DFT results

formula	system	theory	remark	ΔE‡ relative to the separated reactants [eV]	ETS(inhibited) − ETS(uninhibited), each at its best site [eV]
amorphous HfO2 with 6.7 OH per 100 Å² of surface	reaction HfCl4 → HfCl3* + Cl* at a full inhibitor layer of 1,2-ethanedithiol (bound by ethanedithiol + OH* → C2H5S2* + H2O; 3.3 per nm²), less one molecule per cell,, A = 1.19 nm² per cell	rev-vdW-DF2//r²SCAN+rVV10	not checked against measurements; one patch of a glass that a learned potential made; the inhibitors move aside, over an unknown barrier; the top may be a constrained point on the way into the layer	-0.66	1.10